Computed values

1. O-covered Al(110) at a coverage of 6.7 O atoms/nm², starting from the clean surface, removal of one surface atom as Al(g), cell area 0.90 nm²: r2SCAN+rVV10 (remark: not checked against measurements; a rebuilt layer, which a real surface needn't reach; an upper bound) E_removal (easiest site found, any ligands from the surface) 4.61 eV
2. TiN(100) + 8.4 O/nm² (adsorbed on the bare surface), removal of one surface atom as TiO2(g), cell area 0.71 nm²: r2SCAN+rVV10 (remark: not checked against measurements; a rebuilt layer, which a real surface needn't reach; an upper bound; the slab may be too thin) E_removal (easiest site found, any ligands from the surface) 7.91 eV